DFT results

[BEEF-vdW] monoclinic Co4 Ni1 Pd5 (P2/m): average DOS within approximately ±0.2 eV of the Fermi level = 1.182 states/eV per atom, spin polarization around the Fermi energy = -76.53 %, largest atomic spin magnetic moment = 1.894 Bohr magnetons